cubic Au1 In1 Mg1 (space group F-43m, No. 216) was studied in DFT (r2SCAN), where its density of electronic states g(E) within roughly 0.2 eV on either side of the Fermi level equals 0.378 states/eV per atom and its average band velocity magnitude at E_F equals 11.15 10⁵ m/s.
tetragonal Ca1 Hf1 Pt2 (space group P4/mmm, No. 123) (in the CaHfNi2 lattice) was studied in DFT (LDA), where its density of electronic states g(E) within roughly 0.2 eV on either side of the Fermi level equals 0.500 states/eV per atom and its average band velocity magnitude at E_F equals 6.249 10⁵ m/s.
rhombohedral F6 Ir1 Na1 (space group R-3, No. 148) was studied in DFT-PBEsol (remark: doubtful: it relaxed to a cell whose proportions differ from the given one's by over 8%), where its density of electronic states g(E) within roughly 0.2 eV on either side of the Fermi level equals 0.959 states/eV per atom, its spin polarization P close to the Fermi level equals -100 % and its maximum site-projected spin moment equals 0.994 μB.
cubic Mn1 V4 W1 (space group F-43m, No. 216) was studied in hybrid DFT (HSE06), where its density of electronic states g(E) within roughly 0.2 eV on either side of the Fermi level equals 0.488 states/eV per atom, its spin polarization P close to the Fermi level equals 74.80 % and its maximum site-projected spin moment equals 4.082 μB.
tetragonal Ba1 Se2 Te1 (space group P4mm, No. 99) was studied in LAK (remark: doubtful: the k-points may have missed a band edge, or a crossing of bands), where its density of electronic states g(E) within roughly 0.2 eV on either side of the Fermi level equals 0.015 states/eV per atom.
CaLaRu2Sn2 (space group P4mm) was studied in mBEEF, where its density of electronic states g(E) within roughly 0.2 eV on either side of the Fermi level equals 0.559 states/eV per atom.
Within DFT (r2SCAN), orthorhombic Ag1 Al1 B4 (space group Immm, No. 71) is found to have a density of electronic states g(E) within roughly 0.2 eV on either side of the Fermi level of 0.174 states/eV per atom, an isotropically averaged Drude plasma energy of 6.727 eV and a directionally averaged resistivity–mean free path product of 10.92 10⁻¹⁶ Ω m².
Within WC, cubic Ba1 Ca3 Pd1 (space group Pm-3m, No. 221) (remark: doubtful) is found to have a density of electronic states g(E) within roughly 0.2 eV on either side of the Fermi level of 0.907 states/eV per atom.